DFT results

Q: What does r²SCAN give for the monoclinic Ga₂Ag₇Au₂ (010) surface (C2/m, monoclinic) (12.0 Å film)?
A: The average nearest-neighbor distance is 2.644 angstrom, the distance between the top and bottom atomic planes of the slab is 11.45 angstrom and the shortest interatomic distance is 2.525 angstrom.

Q: What does HSE06 give for the orthorhombic Fr₂Te₃ (110) surface (Cmc2₁, orthorhombic) (20.8 Å film)?
A: The average nearest-neighbor distance is 3.216 angstrom, the distance between the top and bottom atomic planes of the slab is 20.51 angstrom and the shortest interatomic distance is 2.742 angstrom.

Task: estimate the r2SCAN+D3(BJ) result for a sheet of Nb3ReSe8 (Cm) (2 layers).
Answer: average nearest-neighbor distance 2.559 angstrom, vertical height h between the lowest and highest atoms 9.818 angstrom and average spacing between neighboring layers 6.446 angstrom

Task: estimate the r²SCAN result for the rhombohedral Pd₆Y₂B (0001) surface (R-3m, rhombohedral) (13.9 Å film).
Answer: average nearest-neighbor distance 2.309 angstrom, distance between the top and bottom atomic planes of the slab 11.91 angstrom and shortest interatomic distance 2.101 angstrom

Task: estimate the r²SCAN result for the tetragonal Al₂Ga₃N₂P₃ (100) surface (I-4m2, tetragonal) (5.4 Å film).
Answer: average nearest-neighbor distance 2.071 angstrom, distance between the top and bottom atomic planes of the slab 4.295 angstrom and shortest interatomic distance 1.878 angstrom

Task: estimate the r²SCAN result for the (001) surface of Ti3Nb2 (I4/mmm) (7.3 Å film).
Answer: average nearest-neighbor distance 2.808 angstrom, distance between the top and bottom atomic planes of the slab 5.729 angstrom and shortest interatomic distance 2.794 angstrom

Q: What does r²SCAN give for the orthorhombic SnAu₃In (100) surface (Pmmn, orthorhombic) (3.7 Å film)?
A: The average nearest-neighbor distance is 2.770 angstrom, the distance between the top and bottom atomic planes of the slab is 3.856 angstrom and the shortest interatomic distance is 2.701 angstrom.

Task: estimate the r²SCAN result for the (110) surface of Ru3Pt5 (P4/mmm) (3.8 Å film).
Answer: average nearest-neighbor distance 2.520 angstrom, distance between the top and bottom atomic planes of the slab 1.972 angstrom and shortest interatomic distance 2.401 angstrom

Task: estimate the HSE06 result for the cubic TlHgKTe (110) surface (F-43m, cubic) (11.3 Å film).
Answer: average nearest-neighbor distance 3.365 angstrom, distance between the top and bottom atomic planes of the slab 9.881 angstrom and shortest interatomic distance 3.249 angstrom

Task: estimate the HSE06 result for the monoclinic Al₅P₃As₂ (010) surface (Cm, monoclinic) (3.9 Å film).
Answer: average nearest-neighbor distance 2.312 angstrom, distance between the top and bottom atomic planes of the slab 2.654 angstrom and shortest interatomic distance 2.284 angstrom

Q: What does r²SCAN give for the (100) surface of BaMg2PtAu (I4mm) (4.4 Å film)?
A: The average nearest-neighbor distance is 2.710 angstrom, the distance between the top and bottom atomic planes of the slab is 2.862 angstrom and the shortest interatomic distance is 2.572 angstrom.

Q: What does r²SCAN give for the monoclinic BiOsSe (001) surface (P2₁/c, monoclinic) (12.0 Å film)?
A: The average nearest-neighbor distance is 2.506 angstrom, the distance between the top and bottom atomic planes of the slab is 10.41 angstrom and the shortest interatomic distance is 2.370 angstrom.

Task: estimate the r²SCAN result for the hexagonal Zn₃PtSc₃Si₂ (10-10) surface (P-62m, hexagonal) (11.3 Å film).
Answer: average nearest-neighbor distance 2.578 angstrom, distance between the top and bottom atomic planes of the slab 10.13 angstrom and shortest interatomic distance 2.488 angstrom

Task: estimate the r2SCAN+D3(BJ) result for a 2D sheet of monoclinic ZrHfS₂Se₂ (C2/m, monoclinic) (3 layers).
Answer: average nearest-neighbor distance 2.584 angstrom, vertical height h between the lowest and highest atoms 15.34 angstrom and average spacing between neighboring layers 6.080 angstrom

Task: estimate the r²SCAN result for the (001) surface of CoCu8 (I4/mmm) (3.6 Å film).
Answer: average nearest-neighbor distance 2.468 angstrom, distance between the top and bottom atomic planes of the slab 1.723 angstrom and shortest interatomic distance 2.464 angstrom

Q: What does r²SCAN give for the monoclinic BaSbAs (010) surface (P2₁/m, monoclinic) (10.7 Å film)?
A: The average nearest-neighbor distance is 2.862 angstrom, the distance between the top and bottom atomic planes of the slab is 8.638 angstrom and the shortest interatomic distance is 2.403 angstrom.

Task: estimate the r²SCAN result for the (101) surface of YbPb (P4/mmm) (8.3 Å film) (remark: doubtful).
Answer: average nearest-neighbor distance 3.334 angstrom and shortest interatomic distance 3.324 angstrom

Q: What does PBEsol give for a thin film exposing the (010) face of PtCa₂P (about 9 Å thick (on the ordered crystal's own axes), with Ba for the outermost Ca)?
A: The average nearest-neighbor distance is 2.701 angstrom, the vertical height h between the lowest and highest atoms is 7.041 angstrom and the substituent–host NN distance in the slab is 3.084 angstrom.

Q: What does r²SCAN give for the rhombohedral Ag₃RhCa₄ (10-10) surface (R-3m, rhombohedral) (7.3 Å film)?
A: The average nearest-neighbor distance is 2.915 angstrom, the distance between the top and bottom atomic planes of the slab is 6.351 angstrom and the shortest interatomic distance is 2.686 angstrom.

Task: estimate the r²SCAN result for the monoclinic Si₂CGe (010) surface (Cm, monoclinic) (6.6 Å film).
Answer: average nearest-neighbor distance 1.891 angstrom, distance between the top and bottom atomic planes of the slab 5.635 angstrom and shortest interatomic distance 1.777 angstrom

Task: estimate the r²SCAN result for the rhombohedral Cu₃Pt₃Ti₂ (10-10) surface (R32, rhombohedral) (10.1 Å film).
Answer: average nearest-neighbor distance 2.520 angstrom, distance between the top and bottom atomic planes of the slab 8.710 angstrom and shortest interatomic distance 2.468 angstrom

Task: estimate the r²SCAN result for the orthorhombic CuY₂O₄ (110) surface (Cmce, orthorhombic) (7.4 Å film).
Answer: average nearest-neighbor distance 1.998 angstrom, distance between the top and bottom atomic planes of the slab 6.548 angstrom and shortest interatomic distance 1.800 angstrom

Task: estimate the PBEsol result for the (100) surface of BaMnP (P4/nmm) (5.7 Å film).
Answer: average nearest-neighbor distance 2.523 angstrom, distance between the top and bottom atomic planes of the slab 4.290 angstrom and shortest interatomic distance 2.219 angstrom

Task: estimate the r²SCAN result for the monoclinic PbGe₂F₆ (010) surface (C2/m, monoclinic) (6.9 Å film).
Answer: average nearest-neighbor distance 1.929 angstrom, distance between the top and bottom atomic planes of the slab 5.687 angstrom and shortest interatomic distance 1.848 angstrom

Q: What does HSE06 give for the monoclinic AgSbS₂ (001) surface (P2/c, monoclinic) (5.4 Å film)?
A: The average nearest-neighbor distance is 2.457 angstrom, the distance between the top and bottom atomic planes of the slab is 3.074 angstrom and the shortest interatomic distance is 2.364 angstrom.

Task: estimate the r²SCAN result for the (110) surface of ThSb (Pm-3m) (13.5 Å film).
Answer: average nearest-neighbor distance 3.280 angstrom, distance between the top and bottom atomic planes of the slab 11.12 angstrom and shortest interatomic distance 3.193 angstrom

Task: estimate the PBEsol result for the orthorhombic AuBa₂Se (100) surface (Pmmn, orthorhombic) (9.1 Å film).
Answer: average nearest-neighbor distance 3.135 angstrom, distance between the top and bottom atomic planes of the slab 6.767 angstrom and shortest interatomic distance 3.113 angstrom

Task: estimate the PBEsol result for the L10 NiCo (110) surface (P4/mmm, tetragonal) (10.3 Å film).
Answer: average nearest-neighbor distance 2.386 angstrom, distance between the top and bottom atomic planes of the slab 8.508 angstrom and shortest interatomic distance 2.363 angstrom

Q: What does r²SCAN give for the tetragonal Zn₂Cu₂Ca (100) surface (I4/mmm, tetragonal) (4.1 Å film)?
A: The average nearest-neighbor distance is 2.500 angstrom, the distance between the top and bottom atomic planes of the slab is 2.505 angstrom and the shortest interatomic distance is 2.401 angstrom.

Q: What does r²SCAN give for the tetragonal CoIrTa₄ (101) surface (P4/mcc, tetragonal) (3.9 Å film)?
A: The average nearest-neighbor distance is 2.419 angstrom, the distance between the top and bottom atomic planes of the slab is 2.119 angstrom and the shortest interatomic distance is 2.289 angstrom.

Task: estimate the PBEsol result for the monoclinic IrNb (001) surface (P2₁/m, monoclinic) (19.5 Å film).
Answer: average nearest-neighbor distance 2.662 angstrom, distance between the top and bottom atomic planes of the slab 17.40 angstrom and shortest interatomic distance 2.642 angstrom

Q: What does r²SCAN give for the tetragonal IrCs₂FCl₅ (100) surface (I4mm, tetragonal) (3.6 Å film)?
A: The average nearest-neighbor distance is 2.488 angstrom, the distance between the top and bottom atomic planes of the slab is 3.328 angstrom and the shortest interatomic distance is 1.945 angstrom.